Simulation summary

[DFT-PBE] Pb2ZrTiO6 (space group P4mm), P4mm order with 67% unlike pairs: crystal density = 7.520 g cm⁻³, mean nearest-neighbour distance = 2.041 angstrom
[DFT-PBEsol] ZrNbO4 (space group #166): crystal density = 6.604 g cm⁻³, mean nearest-neighbour distance = 2.141 angstrom, unit cell dimension a = 3.546 angstrom, cell length c = 17.19 angstrom, mean distance d_avg of the 8 nearest atoms from the Nb site = 2.144 angstrom
[DFT-PBEsol] RbCuF3 (space group Pm-3m): crystal density = 5.134 g cm⁻³, mean nearest-neighbour distance = 2.195 angstrom, unit cell dimension a = 4.054 angstrom, mean distance d_avg of the 6 nearest atoms from the Cu site = 2.027 angstrom
[DFT-PBE] Pb2SnNb3O9 (space group #123): crystal density = 7.812 g cm⁻³, mean nearest-neighbour distance = 2.203 angstrom, unit cell dimension a = 4.076 angstrom, cell length c = 12.23 angstrom, mean distance d_avg of the 6 nearest atoms from the Nb site = 2.038 angstrom